{"compound": "the reaction Al(CH3)2BrCl* + TiBr3* → Ti(CH3)Br3* + Al(CH3)BrCl* on Al-terminated Al3Ti(110)", "method": "r2SCAN+rVV10//rev-vdW-DF2", "remark": "the same calculation in rev-vdW-DF2 missed its lab check; may include the slab's own magnetism; the program warned about an electronic state; the saddle is only one stage's, and another may be higher; DFT didn't follow the whole path", "activation barrier from the separately adsorbed reactants [eV]": 1.01}
{"compound": "free pair of neutral silicon and silver atoms", "system": "different orbitals for different spins, lowest state found", "method": "scalar-relativistic CCSD(T)", "remark": "unlike r2SCAN's", "net number of unpaired spins (1.4 Å apart)": 1, "net number of unpaired spins (1.5 Å apart)": 1}
{"compound": "glassy InGaZnO₄", "system": "Ga atom (bonded to 5 O; 3.30 Å from the defect) at interstitial H (charge -1; as H on metal; nearest metals Zn at 1.7 Å, In at 1.9 Å, Zn at 2.7 Å, In at 2.9 Å and Ga at 3.3 Å)", "method": "HSE06 on r2SCAN geometries", "remark": "such values missed their lab check; a learned potential made the glass; usually not the lowest form at this charge; includes a lasting rearrangement of the glass", "quadrupole coupling C_Q of ⁷¹Ga [MHz]": 13.4}
{"compound": "the reaction Al(CH3CH(CH2)CH3)(Cp)* → Al(CH3CH(CH2)CH3)* + (Cp)* on Al/Rh-terminated RhAl(110)", "method": "harmonic transition-state theory on RPBE//rev-vdW-DF2", "log10 of the forward rate constant in s⁻¹ (200 °C)": 11.7, "log10 of the forward rate constant in s⁻¹ (300 °C)": 12.0, "log10 of the forward rate constant in s⁻¹ (400 °C)": 12.3, "log10 of the backward rate constant in s⁻¹ (300 °C, per site at unit coverages)": 8.3}
{"compound": "aqueous half-reaction [Cu(NH2OH)2(H2O)4]²⁺ + e⁻ ⇌ [Cu(NH2OH)2]⁺ + 4 H2O", "system": "ligand, in any protonation state: hydroxylamine", "method": "r2SCAN-D4/SMD//B3LYP-D4 with 12 explicit outer waters", "remark": "the method's mean absolute error on like measurements is 0.30 V", "standard reduction potential vs SHE [V]": 0.11}
{"compound": "NiAs-type PtBi", "system": "r²SCAN geometry", "method": "PBEsol + Boltzmann transport with a constant mean free path", "remark": "the same calculation in r2SCAN missed its lab check", "ordinary weak-field Hall coefficient at 295 K (negative if electron-like) (field along a) [×10⁻¹⁰ m³/C]": -1.21, "ordinary weak-field Hall coefficient at 295 K (negative if electron-like) (field along c) [×10⁻¹⁰ m³/C]": -1.39, "ordinary weak-field Hall coefficient at 295 K (negative if electron-like) (averaged over directions) [×10⁻¹⁰ m³/C]": -1.27}
{"compound": "sinoite (Si₂N₂O)", "system": "oxygen vacancy defect neighboring an oxygen vacancy defect (VO–VO), charge +2, atom: Si with 3 N at 1.65 Å, 2.2 Å from the defect", "method": "r2SCAN ΔSCF", "remark": "such values missed their lab check; the frozen core may make Si's shifts 10 to 20% too large", "core-level Si 2p binding-energy shift (relative to the perfect crystal) [eV]": 1.62, "initial-state part of the Si 2p shift (relative to the perfect crystal) [eV]": 1.85, "final-state (screening) part of the Si 2p shift (relative to the perfect crystal) [eV]": -0.23}
{"compound": "intermediate in the aqueous cleavage of the Si-O bond of Si(OH)3-OSi(OH)3 (a cluster model of SiO2) by water", "system": "3 further explicit waters, in pure water, associative path; at this point: adduct", "method": "B3LYP-D4/C-PCM", "Si-O distance (bond to the leaving group) [Å]": 1.685}
{"compound": "amorphous In-Ga-Zn oxide (In:Ga:Zn = 2:2:1)", "system": "In atom (with a share of the trapped electrons; neighbours O at 2.07, 2.12, 2.32 and 2.51 Å; nearest metal In at 2.74 Å; 2.64 Å from the defect) at interstitial H (charge -1; as a hydroxyl; nearest metals In at 2.6 Å, Ga at 2.7 Å, In at 2.8 Å, In at 2.9 Å and In at 2.9 Å)", "method": "HSE06 on r2SCAN geometries", "remark": "such values missed their lab check, which had only other elements; a learned potential made the glass; the structure isn't a minimum in HSE06; metals trap two of the electrons, and in HSE06 such forms are almost never as stable as charge +1; includes a lasting rearrangement of the glass", "quadrupole coupling C_Q of ¹¹⁵In [MHz]": -496, "field-gradient asymmetry η": 0.34}
{"compound": "amorphous 1:2:1 indium-gallium-zinc oxide", "system": "In atom (neighbours O at 2.08, 2.11, 2.12, 2.16 and 2.17 Å; nearest metal Ga at 3.16 Å; 4.88 Å from the defect) at an O vacancy holding one H (charge 0; as H on metal; the missing O was bonded to 1 In and 2 Zn; nearest metals Zn at 1.8 Å, Zn at 1.8 Å, In at 2.6 Å, Ga at 3.3 Å and Ga at 3.7 Å)", "method": "r²SCAN", "remark": "a learned potential made the glass; this form is never the stable one in HSE06", "net s spin on the atom (in its PAW sphere) [electrons]": 0.002, "net p spin on the atom (in its PAW sphere) [electrons]": 0.002, "net d spin on the atom (in its PAW sphere) [electrons]": 0.001}
{"compound": "hawleyite (CdS)", "system": "magnesium substitutional on cadmium (MgCd), each chemical potential set to the energy per atom of the pure element", "method": "rev-vdW-DF2 with HSE06 band edges", "remark": "not checked against measurements", "formation energy with Fermi level in mid gap [eV]": -1.70, "most stable charge with Fermi level in mid gap [e]": 0.00}
{"compound": "wurtzite-type Al₀.₆₇Sc₀.₃₃N substituted with magnesium on 12.5% of the cation sites and compensating nitrogen vacancies on 4.17% of the nitrogen sites", "system": "no applied stress, one quasirandom Al₂₆Sc₁₆Mg₆N₄₆ supercell, single-domain homogeneous reversal by way of the h-BN-type structure", "method": "r2SCAN+rVV10", "spontaneous polarization (half the charge switched along c) [μC/cm²]": 80.8, "mean travel of the anions relative to the cations [Å]": 0.804, "effective charge of an anion over its travel [e]": -3.08}
{"compound": "free pair of neutral neon and silver atoms", "system": "lowest state found, V(r)/(Z_1Z_2e²/4πε_0r)", "method": "scalar-relativistic r2SCAN", "remark": "not checked against measurements", "screening function (0.2 Å apart)": 0.258, "screening function (0.25 Å apart)": 0.198, "screening function (0.3 Å apart)": 0.155, "screening function (0.35 Å apart)": 0.125, "screening function (0.4 Å apart)": 0.103, "screening function (0.45 Å apart)": 0.0846}
{"compound": "clean (0001) facet of Ru", "system": "reaction HfCp(NMe2)3 → C11H22HfN3* + H* (by C-H scission; HfCp(NMe2)3 = (cyclopentadienyl)tris(dimethylamido)hafnium) at a full inhibitor layer of isopropanol (bound by iPrOH → C3H7O* + ½ H2; 3.8 per nm²), less one molecule per cell,, simulation cell cross-section 1.57 nm²", "method": "rev-vdW-DF2//r2SCAN+rVV10", "remark": "not checked against measurements; an unconfirmed saddle; the inhibitors move aside, over an unknown barrier", "transition-state energy (relative to the separated reactants) [eV]": -0.48, "activation barrier (from the adsorbed state) [eV]": 0.59, "shift of the transition-state energy by the inhibitor (inhibited less uninhibited surface, each at its best site) [eV]": 1.85}
{"compound": "dissociation of adsorbed CH₃C(CH₃)NCCH₃ into CH₃C(CH₂)NCCH₃* and H* on Si-terminated CoSi₂(111)", "method": "rev-vdW-DF2", "remark": "this method missed its lab check", "activation barrier from the adsorbed reactant [eV]": 0.87}
{"compound": "lithium- and yttrium-codoped wurtzite ZnO, with 4.17% and 4.17% of cation sites occupied, respectively", "system": "cell and ions relaxed to zero stress, single Zn₄₄Li₂Y₂O₄₈ SQS cell", "method": "r2SCAN+rVV10", "volume per cation site [Å³]": 23.68, "c/a ratio": 1.596, "mean internal parameter u": 0.3827}
{"compound": "non-crystalline Si₃N₄ functionalized with NH₂ at 4.3 groups/nm² and NH at 4.3 groups/nm²", "system": "surface Si atom (bonded to 3 N, and to F of the adsorbate; 1.8 Å below the adsorbate-free surface's top heavy atom) beside reacted hexafluorobutadiene (split into C4F5 (on N) and F (on Si)), coverage = 0.86/nm2", "method": "PBEsol ΔSCF on r2SCAN+rVV10 geometries", "remark": "its lab check passed, but had no case like this; one small patch, and a learned potential made the glass; the surface is metastable, as it has a lower form; other products may be lower", "core-level Si 2p3/2 binding energy (from the vacuum level of the adsorbate-free surface, calibrated to one measured line) [eV]": 105.68, "core-level Si 2p3/2 binding-energy shift (relative to the substrate's own line) [eV]": 0.57}
{"compound": "GaAs", "space_group": "F4̄3m, no. 216", "system": "Cu_Ga substitutional defect at a 30° Shockley partial with Ga core, Burgers vector 1/6⟨112⟩, line along ⟨110⟩, glide plane (111), core structure: glide set, with its core atoms paired along the line, one defect per 16.0 Å of line", "method": "r²SCAN", "remark": "this method missed its lab check in Si", "binding energy to the dislocation (positive if they attract, Fermi level 0.18 eV above the valence band) [eV]": 1.13, "binding energy to the dislocation (positive if they attract, Fermi level 0.88 eV above the valence band) [eV]": -0.06}
{"compound": "the reaction Pt(CH2)(CH3)* → Pt(CH3)* + CH2* on Pt(111)", "method": "rev-vdW-DF2", "remark": "this method missed its lab check", "activation barrier from the adsorbed reactant [eV]": 0.75}
{"compound": "an adlayer of atomic Ta on N-terminated ε-TaN(10-11)", "system": "1.12 nm² cell", "method": "r2SCAN+rVV10//rev-vdW-DF2", "remark": "not checked against measurements; lies above a mixture of thinner and denser layers in rev-vdW-DF2", "mean formation energy per adsorbate (3.6 per nm², against Ta(s)) [eV]": 1.02, "mean formation energy per adsorbate (5.4 per nm², against Ta(s)) [eV]": 0.95, "mean formation energy per adsorbate (7.1 per nm², against Ta(s)) [eV]": 0.85, "mean formation energy per adsorbate (8.9 per nm², against Ta(s)) [eV]": 0.76, "mean formation energy per adsorbate (10.7 per nm², against Ta(s)) [eV]": 0.66, "mean formation energy per adsorbate (12.5 per nm², against Ta(s)) [eV]": 0.59}
{"compound": "wurtzite GaN", "space_group": "P6₃mc, no. 186", "system": "oxygen substitutional on nitrogen (ON), charge state +1, free-carrier scattering neglected, defect concentration 1 × 10²⁰ cm⁻³, directionally averaged", "method": "r2SCAN + T-matrix and Boltzmann transport", "remark": "this method missed its lab check on dopants that give free carriers; the defect's scattering is probably a little low", "lattice thermal conductivity at 300 K (with only the defect's force-constant change) [W/(m K)]": 197}
{"compound": "clean (110) facet of Mo", "system": "reaction Mo(CO)6 → Mo(CO)5* + CO* at a full inhibitor layer of 1,2,4-triazole (bound by triazole → C2H3N3*; 2.6 per nm²), at a gas pressure of 10 Pa, in a 1.54 nm² simulation cell", "method": "transition-state theory on rev-vdW-DF2//r2SCAN+rVV10", "remark": "not checked against measurements; from a constrained structure, not a true saddle; other bonds change too; the inhibitors move aside, over an unknown barrier; the top may be a constrained point on the way into the layer; with estimated vibrations", "log10 of the reverse rate constant in s⁻¹ (250 °C)": -2.3}
{"compound": "amorphous SiO₂ with 4.1×10¹⁴ OH/cm²", "system": "reaction [C4H9O3P]H* + Ru(EtCp)(dmpd) → [C4H9O3P]Ru(EtCp)* + Hdmpd (Ru(EtCp)(dmpd) = (2,4-dimethylpentadienyl)(ethylcyclopentadienyl)ruthenium) at a full inhibitor layer of butylphosphonic acid (bound by BuPO3H2 + OH* → PC4H10O3* + H2O; 3.4 per nm²), simulation cell cross-section 1.45 nm²", "method": "r2SCAN+rVV10", "remark": "not checked against measurements; one patch of a glass that a learned potential made; the separated products may be too high; the slab has a lower form", "reaction energy (from the separated reactants to the separated products) [eV]": 1.14}
{"compound": "surface-bound CHNH on PtSi (011) in the b < a < c axis setting, Si-terminated", "method": "optB88-vdW//rev-vdW-DF2", "remark": "the same calculation in rev-vdW-DF2 missed its lab check", "formation energy (against CH4(g), NH3(g) and H2(g)) [eV]": 1.43}